six-coordinate site of α-AlF3(01-12), reaction Al(acnac)2* + F* → Al vacancy + AlF(acnac)2(g) (acnac = 4-iminopent-2-en-2-olate) at a top Al atom (originally bonded to 6 F), 1.92 nm² supercell by HSE06-D3(BJ)//r2SCAN+rVV10 (remark: not checked against measurements; a state may be metastable) → desorption energy of the etch product 5.23 eV
ZrO2(-111) (monoclinic, fluorinated surface, 18.0 F/nm²), reaction Zr(Me2amd)3* + F* → Zr vacancy + ZrF(Me2amd)3(g) (Me2amd = N,N'-dimethylacetamidinate) at a top Zr atom (originally bonded to 6 F; already out on the surface, 6.4 Å from its lattice site), with surface reconstruction, 1.33 nm² surface cell by HSE06-D3(BJ)//r2SCAN+rVV10 (remark: not checked against measurements; the surface has many rebuilt forms, and lower ones may exist; the surface is metastable, as it has a lower form) → desorption energy of the etch product 4.16 eV